DFT results

We ran r²SCAN+rVV10 on the rutile polymorph of TiO2 (stress-free, space group P42/mnm) (remark: not checked against measurements) and found that its fraction of O character at the top of the valence band is 0.97 and its Ti character of the CBM is 0.96.

When the gas-phase silylation reaction MoOCl4 + SiHCl3 → MoO(SiCl3)Cl3 + HCl is calculated with CCSD(T)//ωB97X-D3(BJ) (remark: not checked against measurements), the molar reaction enthalpy ΔrH at T = 298 K is 34.8 kJ mol⁻¹.

We ran scalar-relativistic r²SCAN on an isolated neutral Pd–Xe atom pair (lowest electronic state found) and found that its ε_HOMO(R = 1.4 Å) is -6.36 eV, its ε_HOMO(R = 1.5 Å) is -6.18 eV, its ε_HOMO(R = 1.6 Å) is -6.05 eV, its ε_HOMO(R = 1.8 Å) is -5.86 eV, its ε_HOMO(R = 2 Å) is -5.52 eV and its ε_HOMO(R = 2.2 Å) is -5.00 eV.

We ran r²SCAN with HSE06 band edges on chromium in an interstitial position (Cr_i) in B4C (Cm) (in the growth that favours it most, with chemical potentials relative to the elements of -0.74 eV for Cr) (remark: a lower state may be missing; not checked against measurements) and found that its formation energy in the +1 charge state with the Fermi level at the valence band maximum is 3.88 eV, its formation energy in the 0 charge state with the Fermi level at the valence band maximum is 5.58 eV, its formation energy in the -1 charge state with the Fermi level at the valence band maximum is 8.50 eV, its formation energy in the -2 charge state with the Fermi level at the valence band maximum is 11.78 eV, its formation energy in the -3 charge state with the Fermi level at the valence band maximum is 15.66 eV and its defect formation energy with EF halfway between the VBM and CBM is 5.58 eV.

We ran harmonic transition-state theory on optB88-vdW//rev-vdW-DF2 on the surface reaction SiI2N(CH3)2_ads → N(CH3)2_ads + SiI2_ads on C54 TiSi2(111), Si termination (remark: the same calculation in rev-vdW-DF2 missed its lab check on barriers) and found that its log10 k_fwd (s⁻¹) at 200 °C is 7.9, its log10 k_fwd (s⁻¹) at 300 °C is 8.9, its log10 k_fwd (s⁻¹) at 400 °C is 9.6 and its base-10 logarithm of the per-site reverse rate constant in s⁻¹ at 300 °C and unit coverages is 10.6.

We ran PBE0-D3(BJ) on r²SCAN+rVV10 geometries on the reaction Si-O + H2O → Si-OH + H-O of one molecule with one Si-O bond in amorphous HfSiO4 (at one 1.59 Å bond picked for a low transition state, with the attacked Si bonded to 4 O, and the leaving O to 1 Si and 1 Hf at an angle of 117° to the bond) (remark: not checked against measurements; a learned potential made the glass; other bonds change too; the search is unsure in glasses with a metal) and found that its insertion energy of the intact molecule from the gas phase to a site beside the bond in the empty glass is -1.67 eV.

When an isolated neutral Ti–Rb atom pair (lowest electronic state found, the interaction energy over the bare nuclei's repulsion) is calculated with scalar-relativistic r²SCAN (remark: not checked against measurements), the screening function χ at an internuclear separation of 0.25 Å is 0.185, the screening function χ at an internuclear separation of 0.3 Å is 0.146, the screening function χ at an internuclear separation of 0.35 Å is 0.118, the screening function χ at an internuclear separation of 0.4 Å is 0.0928, the screening function χ at an internuclear separation of 0.45 Å is 0.0737 and the screening function χ at an internuclear separation of 0.5 Å is 0.0597.

When the gas-phase reaction AlH(CH3)I → AlHI + CH3 is calculated with PBE0-D3(BJ) (remark: not checked against measurements), the enthalpy change for the reaction at 298 K is 326.4 kJ mol⁻¹ and the entropy of reaction at 298 K and 1 bar is 138 J/(mol K).